Calculated properties

[r2SCAN meta-GGA] rock-salt lanthanum monotelluride in Fm-3m: lattice parameter a = 6.494 Å, theoretical density = 6.463 g cm⁻³, average nearest-neighbor distance = 3.247 Å, average nearest-neighbor distance around Te (CN = 6) = 3.247 Å [experimental value: a = 6.41 Å (rock-salt), density 6.68 g/cm³ (cubic, theoretical density)]
[r2SCAN meta-GGA] In3Al3As2Sb4 in Cm, Te substituting for Sb (site 4 of 4), 6.25% Te: lattice parameter a = 19.19 Å, unit cell dimension b = 4.388 Å, c-axis lattice parameter = 8.811 Å, average bond length at the dopant site (4 nearest neighbors) = 2.833 Å, change in average atomic volume = 0.513 %
[r2SCAN meta-GGA] monoclinic Ir1 P1 Sb1 in P21/c: lattice parameter a = 6.246 Å, unit cell dimension b = 6.193 Å, c-axis lattice parameter = 6.267 Å, theoretical density = 10.22 g cm⁻³, average nearest-neighbor distance = 2.423 Å, conventional unit cell angle β = 112.4 deg
[r2SCAN meta-GGA] NaLiBe2P2 in P-3m1, Al substituting for Be, 1 in 8: lattice parameter a = 3.684 Å, c-axis lattice parameter = 8.109 Å, average bond length at the dopant site (3 nearest neighbors) = 2.311 Å, change in average atomic volume = 2.387 %
[r2SCAN meta-GGA] cubic La1 Li1 Pt1 Sn1 in F-43m, Au-on-Pt substitution, 1 in 8: lattice parameter a = 6.970 Å, average bond length at the dopant site (8 nearest neighbors) = 3.052 Å, change in average atomic volume = 1.007 %
[r2SCAN meta-GGA] VW3 in Fm-3m: lattice parameter a = 6.252 Å, theoretical density = 16.37 g cm⁻³, average nearest-neighbor distance = 2.707 Å, minimum interatomic distance = 2.707 Å
[r2SCAN meta-GGA] Sc3In2Al in P4/mmm, Cd substituting for In, 1 in 8: lattice parameter a = 3.172 Å, c-axis lattice parameter = 12.66 Å, average bond length at the dopant site (12 nearest neighbors) = 3.138 Å, change in average atomic volume = -0.198 %
[r2SCAN meta-GGA] CaY2O4 in Cmcm: lattice parameter a = 3.299 Å, unit cell dimension b = 10.99 Å, c-axis lattice parameter = 10.88 Å
[DFT (PBEsol)] orthorhombic Gd3 O7 Sb1 in Cmcm, N-on-O substitution (site 1 of 4), 1 in 28 (remark: doubtful): lattice parameter a = 7.444 Å, unit cell dimension b = 10.62 Å, c-axis lattice parameter = 7.536 Å, average bond length at the dopant site (4 nearest neighbors) = 2.312 Å, change in average atomic volume = 0.086 %
[r²SCAN+D3(BJ)] orthorhombic Ga2 S1 Se1 in Pmn21, Bi-on-Se substitution (site 1 of 2), 1 in 8: lattice parameter a = 3.647 Å, unit cell dimension b = 16.23 Å, c-axis lattice parameter = 6.405 Å, average bond length at the dopant site (3 nearest neighbors) = 2.720 Å, change in average atomic volume = 2.482 %
[r2SCAN meta-GGA] trigonal Cd6 S4 Se1 Te1 in P3m1, Ga-on-Cd substitution (site 5 of 6), 1 in 18: lattice parameter a = 4.275 Å, c-axis lattice parameter = 20.80 Å, change in average atomic volume = -0.322 %
[r2SCAN meta-GGA] Li4OsH6 in R-3c: lattice parameter a = 8.171 Å, c-axis lattice parameter = 10.02 Å
[r2SCAN meta-GGA] MgZr3N in Cmcm, Ti substituting for Zr (15-fold site), 1 in 18: lattice parameter a = 3.312 Å, unit cell dimension b = 12.22 Å, c-axis lattice parameter = 9.138 Å, average bond length at the dopant site (2 nearest neighbors) = 2.230 Å, change in average atomic volume = -1.011 %
[r2SCAN meta-GGA] cubic Al1 Cu1 Pt1 Rh1 in F-43m, Ag-on-Cu substitution, 1 in 8: lattice parameter a = 5.998 Å, average bond length at the dopant site (8 nearest neighbors) = 2.672 Å, change in average atomic volume = 1.458 %
[r²SCAN+D3(BJ)] WMoSe3Te in P-3m1: lattice parameter a = 3.357 Å, c-axis lattice parameter = 26.65 Å
[r2SCAN meta-GGA] orthorhombic Al2 Ga3 In3 P8 in Pmm2: lattice parameter a = 3.973 Å, unit cell dimension b = 7.948 Å, c-axis lattice parameter = 11.29 Å
[r2SCAN meta-GGA] monoclinic Ag1 Fe1 O8 S2 in C2/m (remark: not the ground state): lattice parameter a = 8.089 Å, unit cell dimension b = 5.210 Å, c-axis lattice parameter = 7.260 Å
[r2SCAN meta-GGA] tetragonal N2 Na1 Ta1 in I-42d: lattice parameter a = 5.333 Å, c-axis lattice parameter = 8.778 Å
[DFT (PBEsol)] PuGa6 in P4/nbm, Ti substituting for Pu, 1 in 4 (remark: not the ground state): lattice parameter a = 5.800 Å, c-axis lattice parameter = 7.524 Å, average bond length at the dopant site (12 nearest neighbors) = 3.058 Å, change in average atomic volume = -2.249 %
[r2SCAN meta-GGA] CrB-type yttrium monosilicide, Sn-on-Si substitution, 1 in 16: lattice parameter a = 4.306 Å, unit cell dimension b = 10.62 Å, c-axis lattice parameter = 3.865 Å, average bond length at the dopant site (2 nearest neighbors) = 2.697 Å, change in average atomic volume = 1.688 %
[HSE06 hybrid DFT] orthorhombic Co1 K2 S2 in Ibam, Sr-on-K substitution, 1 in 12 (remark: not the ground state): lattice parameter a = 6.692 Å, unit cell dimension b = 12.63 Å, c-axis lattice parameter = 6.147 Å, average bond length at the dopant site (10 nearest neighbors) = 3.304 Å, change in average atomic volume = -1.967 %
[HSE06 hybrid DFT] monoclinic O11 Sr1 Ta2 V2 in Cm: lattice parameter a = 9.536 Å, unit cell dimension b = 5.544 Å, c-axis lattice parameter = 9.558 Å
[r²SCAN+rVV10] PbSnSSe in Cm, Te substituting for Se (next to 2 Pb and 3 Sn), 1 in 6: lattice parameter a = 14.62 Å, unit cell dimension b = 4.167 Å, c-axis lattice parameter = 8.891 Å, average bond length at the dopant site (5 nearest neighbors) = 3.129 Å, change in average atomic volume = 1.940 %
[r2SCAN meta-GGA] orthorhombic Cd2 Hg1 Te4 Zn1 in Pmm2, Se-on-Te substitution (next to 2 Cd, 1 Hg and 1 Zn), 1 in 16: lattice parameter a = 4.532 Å, unit cell dimension b = 9.070 Å, c-axis lattice parameter = 6.440 Å, average bond length at the dopant site (4 nearest neighbors) = 2.649 Å, change in average atomic volume = -1.217 %